Simulation summary

rSCAN run on MgY2Te4 [C2/m, no. 12] (remark: doubtful: it includes the strain energy of another functional's geometry) finished: formation energy from the elements = -1.5 eV/atom